First-principles data

According to HSE06-D3(BJ)//r2SCAN+rVV10, the reaction Te (adatom) + Sb (top layer) → Te (top layer) + Sb (adatom) (an adatom's exchange into the top layer) on unpassivated clean GaSb(110) surface (A = 1.58 nm² per surface cell) (remark: not checked against measurements) has a reaction energy of -0.27 eV.
At the RPBE//r2SCAN+rVV10 level, the reaction CH3* + H* → CH4(g) (recombinative desorption) at two bonded surface atoms (Ga-CH3 and N-H) on otherwise bare GaN(10-10) surface with one Si in the nearest same-type top site not bonded to the site (A = 1.32 nm² per surface cell) (remark: not checked against measurements) shows a reaction energy (to the separated products) of 1.11 eV, a reaction energy (to the adsorbed products, before desorption) of 1.24 eV and a desorption energy of the gaseous product of -0.12 eV.
According to optB88-vdW//rev-vdW-DF2, the reaction Ti(N(CH3)2)2Cl2* + SiI3* → Ti(N(CH3)2)2Cl* + SiClI3* on Si-terminated C49-TiSi2(021) (axes a < c < b) (remark: this method puts whole depositions too far uphill; the surface itself rearranges; an adsorbate has partly split) has a reaction energy (each species adsorbed separately) of 1.11 eV.
At the optB88-vdW//rev-vdW-DF2 level, SiHBr2* → SiBr2* + H* on Si-terminated HfSi(210) (b < c < a) (remark: not checked against measurements) shows a reaction energy (each species adsorbed separately) of 0.20 eV.
According to HSE06-D3(BJ)//r2SCAN+rVV10 with a CCSD(T) cluster correction, the reaction O-GaEt(OH)* + H2O → O-Ga(OH)2* + C2H6 (co-reactant's ligand exchange; following O-H* + GaEt3 → O-GaEt2* + C2H6 and then O-GaEt2* + H2O → O-GaEt(OH)* + C2H6; the grafted Ga is bonded to one O and one OH of the surface) on α-cristobalite SiO2(101) with 4.9 single silanols per nm² (1.63 nm² cell) (remark: not checked against measurements) has a reaction energy (from the separated reactants to the separated products) of -0.03 eV, a reaction energy (from the separated reactants to the adsorbed products, before desorption) of -0.35 eV and a desorption energy of the gaseous product of 0.31 eV.
According to rev-vdW-DF2//r2SCAN+rVV10, the etch step (*N)SiF3 + H2O(g) → *NH + SiF3(OH)(g) (H2O breaking the last Si-N back bond; once the site has reacted with 2 HF) on amorphous Si3N4 with NH2 and NH surface densities of 4.3 and 4.3 nm⁻² (reaction site: Si, initial bonds to F: 1.58, 1.58 and 1.58 Å, to N: 1.67 Å, bond broken: 1.67 Å, cell area: 1.16 nm²) (remark: not checked against measurements; its edge-sharing tetrahedra may be unusually reactive; one patch of a glass that a learned potential made; one site of one small amorphous model; the surface is metastable, as it has a lower form) has a reaction energy (from the separated reactants to the separated products) of 0.21 eV, a reaction energy (from the separated reactants to the adsorbed products, before desorption) of -0.73 eV and a desorption energy of the gaseous product of 0.94 eV.
At the RPBE//rev-vdW-DF2 level, the cleavage of AlH2Cl* into AlH2* and Cl* on the Al/Cu-terminated (101) surface of θ-phase CuAl2 (remark: this method puts whole depositions too far uphill) shows a reaction energy (each species adsorbed separately) of 0.19 eV.
According to RPBE//rev-vdW-DF2, the reaction HfH(NH2)* → Hf(NH2)* + H* on Hf/N-terminated HfN(100) (remark: this method puts whole depositions too far uphill) has a reaction energy (each species adsorbed separately) of 0.88 eV.
At the optB88-vdW//rev-vdW-DF2 level, *Pt(CO) → *Pt + *CO on Pt(111) (remark: this method puts whole depositions too far uphill) shows a reaction energy (each species adsorbed separately) of 0.33 eV.
At the r2SCAN on r2SCAN+rVV10 geometries level, the reaction Si-O + HBr → Si-Br + H-O of one molecule with one Si-O bond in a-La2Si2O7 (for cleavage of one 1.66 Å bond selected for a low transition-state energy, where the attacked Si has 4 O neighbors and the departing O has 2 Si neighbors, with an Si–O–Si angle of 123°) (remark: the same calculation in r2SCAN+rVV10 missed its lab check on reaction energies; a learned potential made the glass; other bonds change too; the search is unsure in glasses with a metal) shows a reaction energy (from the free gas and the empty glass, negative if favourable) of 0.76 eV.
At the rev-vdW-DF2 level, the reaction CCCHC(O)CO* → CCCHCO* + CO* on Rh(100) (remark: not checked against measurements) shows a reaction energy (each species adsorbed separately) of -0.98 eV.
According to RPBE//r2SCAN+rVV10, the reaction SiH2Cl2 → SiH2Cl* + Cl* (dissociative adsorption) on bare wurtzite ZnO(10-10) (in-plane supercell area of 1.34 nm²) (remark: not checked against measurements) has a reaction energy (from the separated reactants to the product, at the best site found) of -1.43 eV.
At the r2SCAN+rVV10//rev-vdW-DF2 level, the reaction Ni(tmeda)(C2H5)Cl* → Ni(tmeda)Cl* + C2H5* on Al-terminated NiAl(100) (tmeda: tetramethylethylenediamine) (remark: this method puts whole depositions too far uphill; a bond is so stretched that an adsorbate may be little more than its pieces; a pose with a barely broken bond is lower) shows a reaction energy (each species adsorbed separately) of -2.70 eV.
At the HSE06-D3(BJ)//r2SCAN+rVV10 level, the reaction O-H* + In(EtCp) → O-In* + EtCpH (first ligand exchange) on hydroxylated bixbyite In2O3(111) (3.4 bridging OH nm⁻²) (A = 1.78 nm² per surface cell) (remark: not checked against measurements) shows a reaction energy (from the separated reactants to the separated products) of 0.33 eV, a reaction energy (from the separated reactants to the separated products, at the best site found) of -0.23 eV, a reaction energy (from the separated reactants to the adsorbed products, before desorption) of -0.56 eV and a desorption energy of the gaseous product of 0.89 eV.
At the RPBE//rev-vdW-DF2 level, the reaction CoCl2* → CoCl* + Cl* on Al/Co-terminated CoAl(110) precovered with 17.6 Co per nm² (0.91 nm² cell) (remark: this method puts whole depositions too far uphill; may include the slab's own magnetism; it may split as it lands; an adsorbed state may be short-lived) shows a reaction energy (each species adsorbed separately) of -0.12 eV.
At the RPBE//r2SCAN+rVV10 level, the reaction SiH2CH3* → SiH2* + CH3* (decomposition of an adsorbed fragment; the group's CH3 moves to a surface Si atom that is two bonds from its site, and its Si atom bonds to a surface Ge atom that is two bonds from its site) at the two atoms of one dimer (Si-SiH2CH3 and Si-H) on otherwise adsorbate-free Si0.5Ge0.5(001) 2×1 surface, epitaxially strained to Si (−2.0%) (A = 2.36 nm² per surface cell) (remark: not checked against measurements; one random arrangement of the alloy; the reference surface relaxed to a lower form) shows a reaction energy (to the product, at the best site found) of -0.21 eV.
According to optB88-vdW//rev-vdW-DF2, the reaction CHOH* → CH* + OH* on Al/Cu-terminated η2-CuAl(001) (axes b < c < a) (remark: not checked against measurements) has a reaction energy (each species adsorbed separately) of -1.49 eV.
According to ωB97M-V//r2SCAN+rVV10, the reaction GaCl2* + H* → GaCl* + HCl(g) (elimination from an adsorbed fragment; the group's Cl leaves with the other site's H) at two bonded surface atoms (Ga-H and N-GaCl2) on otherwise clean GaN(10-10) surface (A = 1.32 nm² per surface cell) (remark: not checked against measurements; the surface rearranged as it relaxed) has a reaction energy (to the separated products) of 1.50 eV.
According to RPBE//r2SCAN+rVV10, the etch step Cl2(g) → Cl (on 1 As) + Cl (on 1 Ga) (Cl2 breaking its Cl-Cl bond) on clean (110) facet of In0.5Ga0.5As (simulation cell of 1.46 nm²) (remark: not checked against measurements; the alloy is an ordered stand-in) has a reaction energy (from the separated reactants to the product) of -2.10 eV.
According to rev-vdW-DF2, the reaction Ir(CO)2* → Ir(CO)* + CO* on Ir(100) (remark: this method puts whole depositions too far uphill) has a reaction energy (each species adsorbed separately) of -0.19 eV.
At the RPBE//rev-vdW-DF2 level, SiHCl3* → SiHCl2* + Cl* on the Si-terminated Mo3Si(110) surface with 3.7 PF3/nm² preadsorbed (in-plane cell area 1.35 nm²) (remark: not checked against measurements) shows a reaction energy (each species adsorbed separately) of 0.14 eV.
According to r2SCAN+rVV10//rev-vdW-DF2, the decomposition of surface-bound HCOOH to surface-bound CHOH and O on Mo(321) with 6.3 coadsorbed Br atoms per nm² (in-plane cell area 1.11 nm²) (remark: not checked against measurements) has a reaction energy (each species adsorbed separately) of -1.24 eV.
At the rev-vdW-DF2//r2SCAN+rVV10 level, the reaction Ga(CH3)2* + H* → GaCH3* + CH4(g) (elimination from an adsorbed fragment; the group's CH3 leaves with the other site's H, and its Ga atom bonds to that site) at two bonded surface atoms (Si-Ga(CH3)2 and Si-H) on otherwise hydrogen-covered (110) surface of silicon (in-plane supercell area of 1.25 nm²) (remark: not checked against measurements) shows a reaction energy (to the separated products) of 0.90 eV, a reaction energy (to the adsorbed products, before desorption) of 0.78 eV and a desorption energy of the gaseous product of 0.13 eV.
According to rev-vdW-DF2, the step in which adsorbed WO(C2H5)Cl3 and adsorbed H react to give adsorbed WOCl3 and adsorbed C2H6 on W(110) (remark: this method puts whole depositions too far uphill) has a reaction energy (each species adsorbed separately) of -0.20 eV.